Calculated properties

- reaction Si(SiH3)(OH)2-SiH3 + HF2⁻ (Si-Si cleavage, aqueous, Si cluster model), 1 further explicit water, etchant at 1 mol/L, associative path: ωB97M-V/SMD//B3LYP-D4 (remark: this method missed its lab check; with so few waters the barrier may be far off) gas-phase electronic contribution to ΔG‡ at 25 °C -102.0 kJ mol⁻¹, ΔΔG‡_solv (continuum model, 25 °C) 94.5 kJ mol⁻¹, zero-point vibrational energy (ZPVE) contribution to the Gibbs energy of activation at 25 °C 8.6 kJ mol⁻¹, thermal enthalpy part of the Gibbs energy barrier at 25 °C -0.8 kJ mol⁻¹, -TΔS term in the Gibbs free energy barrier at 25 °C 51.3 kJ mol⁻¹